Calculated properties

Ge on Ru's site in amorphous Ru72B28, mean over sites
functional: PBEsol on r2SCAN geometries
remark: the same calculation in r2SCAN missed its lab check; a learned potential made the glass; some hops end in hardly any well; some hops don't start from their lowest state; some hops differ from the host atom's; only 2 sites gave a value; sites were chosen for an easy hop of the host's atom
vacancy-mechanism activation energy referenced to Ru self-diffusion, ΔEm − Eb with Eb positive for attraction: -0.92 eV

substitutional vanadium on an ruthenium site in a-Ru₈₀P₂₀, mean value over the sites sampled
functional: r2SCAN
remark: this method missed its lab check; a learned potential made the glass; sites were chosen for an easy hop of the host's atom
vacancy-mechanism activation energy referenced to Ru self-diffusion, ΔEm − Eb with Eb positive for attraction: -0.24 eV